optB88-vdW gives Ga<sub>4</sub>Zn<sub>2</sub>ZrHf [I4/mmm, no. 139] (remark: doubtful: it includes the strain energy of another functional's geometry) an enthalpy of mixing ΔH<sub>mix</sub> from the P4/mmm end members ZrZnGa<sub>2</sub> and HfZnGa<sub>2</sub> of 0.568 meV/atom.